* Nb2WCN2 (P3m1, no. 156): PET-OMAD-S (machine-learned potential) elastic modulus C44 199.7 GPa, Poisson's ratio (Voigt–Reuss–Hill average) 0.238, longitudinal wave velocity of the polycrystalline aggregate 7.419 km s⁻¹, transverse acoustic velocity vT in polycrystalline form 4.352 km s⁻¹, θD^el 654.1 K
* chalcopyrite zinc germanium arsenide (I-42d, no. 122): GGA-PBE elastic modulus C44 47.84 GPa, Poisson's ratio (Voigt–Reuss–Hill average) 0.245, longitudinal wave velocity of the polycrystalline aggregate 4.643 km s⁻¹, transverse acoustic velocity vT in polycrystalline form 2.700 km s⁻¹, θD^el 311.4 K [lab value: transverse speed of sound 2.73 km/s, Debye temperature 263 K (from elastic constants)]
* HfZrGe2S2 (P4mm, no. 99): PET-MAD-S 1.6 (machine-learned potential) elastic modulus C44 71.09 GPa, Poisson's ratio (Voigt–Reuss–Hill average) 0.249
* InAlS3 (R3c): PET-OMat-S (machine-learned potential) elastic modulus C44 28.99 GPa, max. Γ phonon freq. (computed cell) 347.9 cm^-1, Poisson's ratio (Voigt–Reuss–Hill average) 0.310, longitudinal wave velocity of the polycrystalline aggregate 5.631 km s⁻¹, transverse acoustic velocity vT in polycrystalline form 2.956 km s⁻¹, θD^el 363.1 K